We ran HSE on AsHoOZn [P4/nmm, No. 129] (remark: 4f levels left out) and found that its computed electronic band gap is 1.76 eV.